{"compound": "reduced-density amorphous InGaZnO4 (ρ = 5.53 g cm⁻³)", "system": "O atom (bonded to 1 In, 2 Ga and 1 Zn at 1.87 to 2.40 Å), non-defective cell, melt-quench realization 8", "method": "HSE06 on r2SCAN geometries", "remark": "such values missed their lab check; a learned potential made the glass", "quadrupole coupling C_Q of ¹⁷O [MHz]": 3.62}